DFT results

formula  symmetry  case  functional  remark  result
InSiTe  R-3m  -  r²SCAN + SOC  The undoped crystal's own electrons and holes change the coefficient by 10 μV/K or more up to 10¹⁸ per cm³ at 600 K and up to 10¹⁹ at 900 K, and the second set's often at heavier doping and lower temperature too. Those values, of which some even have their sign reversed, hang on the gap, and on giving electrons and holes the same relaxation time. r2SCAN usually makes a gap too narrow. HSE06 gives these bands a gap of 0.78 eV  intrinsic thermopower at 300 K with a scattering rate proportional to the density of states -302 uV/K; intrinsic thermopower at 600 K with a scattering rate proportional to the density of states -99 uV/K; intrinsic thermopower at 900 K with a scattering rate proportional to the density of states -4 uV/K
Cu2MgSiSe3S  Cm  -  DFT-HSE06  -  high-frequency dielectric constant 6.19; refractive index 2.49; Δn 0.102; sub-bandgap reflectance 0.182; optical polarizability 25.5 Å³ per formula unit
AlB12C2  Cm  300 K  DFT-r2SCAN  -  cubic-to-harmonic force ratio in percent at classical thermal displacements 12; four-phonon percentage of the total scattering rate of heat-carrying phonons 2; off-diagonal contribution to lattice thermal conductivity in percent 1
filled skutterudite ThRu4P12  -  -  HSE06 + SOC  -  S_undoped(300 K) 288 uV/K; S_undoped(600 K) 137 uV/K; S_undoped(900 K) 92 uV/K